Calculated properties

SnC₂O₄ in C2/c, #15, -1% biaxial strain in the (001) plane / r2SCAN+rVV10 (remark: doubtful) / hole effective mass (harmonic mean over directions) 1.505 mₑ
RbAlI4O12 in C2 / SOGGA (remark: doubtful) / hole effective mass (harmonic mean over directions) 2.658 mₑ
GaAlSe₃ in Cmc2₁, #36, +2% uniaxial strain along [001], other dimensions held / BEEF-vdW (remark: doubtful: it relaxed to a cell whose proportions differ from the given one's by over 8%) / hole effective mass (harmonic mean over directions) 0.728 mₑ / E(ε) − E(0) 1.845 meV/atom / longitudinal stress in uniaxial tension (+) or compression (−) 1.542 GPa
CO2 in P42/mnm / rev-vdW-DF2 (remark: doubtful) / hole effective mass (harmonic mean over directions) 3.361 mₑ